- β-Si<sub>3</sub>N<sub>4</sub>(0001) functionalized with NH<sub>2</sub> at 6.0/nm² and NH at 6.0/nm², band of the Si-N stretch of NH2 bonded to Si (mixed with the motion of the slab's own bonds; the higher in wavenumber of 2 such; 2 modes per cell) at the reacting site after the step N-HfCl(NH2)2* + NH3 → N-Hf(NH2)3* + HCl (earlier: HfCl4 binds at N-H and loses Cl as HCl, then NH3 replaces the grafted group's Cl with NH2, releasing HCl (twice)), simulation cell of 1.5 nm²: r2SCAN+rVV10 (remark: the product may have lower forms; less sure, as it couples to atoms that were held) share of the assigned vibration in the band 56 %
- Ru(0001) with a (2×2) O adlayer at quarter-monolayer coverage in hcp hollows, band of the bend of CH bonded to two C and Ru (the 2nd highest in wavenumber of 5 such; 2 modes per cell) at the reacting site after the step RuCp2 → C10H9Ru* + H* (RuCp2 dissociates at a C-H bond of a ring), simulation cell of 1.0 nm²: r2SCAN+rVV10 (remark: the product may have lower forms) share of the assigned vibration in the band 76 %
- OH-terminated α-cristobalite SiO<sub>2</sub>(101) with 4.9 single Si-OH groups per nm², band of the torsion of OH bonded to Si (mixed with the symmetric N-C stretch of CH3 bonded to N; rock of CH3 bonded to N; one mode per cell) at the reacting site after the step O-H* + SiMe2(NMe2)2 → O-SiMe(NMe2)2* + CH4, simulation cell of 1.6 nm²: r2SCAN+rVV10 (remark: the product may have lower forms) share of the assigned vibration in the band 44 %